compound, case, functional, remark, Ru–O separation at the saddle point for the bond that forms [Å], dTS(Ru–C) of the bond cleaved in the reaction [Å], lower bound on ν_imag of the transition state [cm⁻¹], ΔE_ZPE of the transition state with respect to the isolated reactants [eV]
"methylated amorphous SiO2 (a model of SiOCH), with 2.8 Si-CH3 and 1.4 OH per nm²", "reaction Ru(chd)(CO)3 → Ru(chd)(CO)2* + CO (Ru(chd)(CO)3 = tricarbonyl(1,3-cyclohexadiene)ruthenium), 1.45 nm² cell", r2SCAN+rVV10, one patch of a glass that a learned potential made; the slab may have a lower form, 2.67, 2.53, 86, -0.02